Calculated properties

HSE06 gives the K2HfH6(10-10) surface (No. 189) (d_slab = 21.7 Å) (remark: doubtful) an electron affinity of 0.57 eV.
r²SCAN predicts that a neutral Mo monovacancy (next to 2 Mo and 6 V) in V3Mo5 (No. 229) (supercell size: 32 atoms) has a density of states within about 0.4 eV of the Fermi level of 0.765 states/eV per atom.
TM gives the Rh2NiAl4(10-11) surface (No. 166) (d_slab = 14.1 Å) a density of states within about 0.2 eV of the Fermi level of 0.355 states/eV per atom.
LDA gives Pb2SnSTeSe (Cm) (remark: doubtful: it includes the strain energy of another functional's geometry) an energy of mixing from Pb2SnSTe2 and Pb2SnSSe2 in the P3m1 structure of 14.50 meV/atom.
r²SCAN+D3(BJ)+SOC predicts that the Nb2Ru3Al(110) surface (No. 123) (d_slab = 6.6 Å) has a work function of 4.62 eV.
r²SCAN predicts that Cu2CdSiS2Se2 (No. 42) has a volume of 20.7 Å³/atom.
HSEsol+SOC gives KHg2AlS4 (No. 23) a calculated smallest direct gap of 2.943 eV and a hole mass (harmonic mean over directions) of 1.430 m_e.
GGA-PBEsol gives a neutral Fe-on-Sc antisite in Sc2HfFe9 (R-3m) (36-atom cell) a density of states within about 0.4 eV of the Fermi level of 0.997 states/eV per atom, a spin polarisation near the Fermi level of -3.44 %, a net spin moment of the cell of 43.34 μB and a largest spin moment on one atom of 2.837 μB.
GGA-PBEsol gives Na2ScSbSe2S2 (P2/m) a bulk modulus of 46 GPa.
HSEsol predicts that a nanosheet of Th2S2SeH2 (No. 166) (layer count 2) has an ionization energy of 7.82 eV.
SCAN+rVV10 gives a neutral Ta monovacancy (next to 2 Ta and 6 W) in Ta3W3Mo (No. 160) (supercell size: 28 atoms, reference: pure elements) (remark: doubtful: it includes the strain energy of another functional's geometry) a defect formation energy of 4.35 eV.
r²SCAN predicts that the Y3Ge2Si2(001) surface (No. 12) (d_slab = 6.7 Å) has a density of states within about 0.2 eV of the Fermi level of 0.560 states/eV per atom.
vdW-DF2 predicts that Ra4TeSH4 (No. 65) has a bulk modulus of 29 GPa.
HSE06 gives a neutral Al monovacancy (next to 4 Al, 2 B and 8 Ru) in Ru4Al3B2 (No. 123) (supercell size: 36 atoms, reference: pure elements) (remark: doubtful: it includes the strain energy of another functional's geometry) a defect formation energy of 3.66 eV.
SOGGA gives the InSnSb(11-20) surface (No. 186) (d_slab = 4.2 Å) (remark: doubtful) a density of states within about 0.2 eV of the Fermi level of 0.448 states/eV per atom.
GGA-PBEsol gives Sr3Hf3HO8 (No. 1) (near pair) (remark: doubtful: the cells may differ in a second way, such as a distortion that only some of them made, so their differences needn't come from the stated change) an interaction energy of the pair (negative for attraction) of -0.865 eV.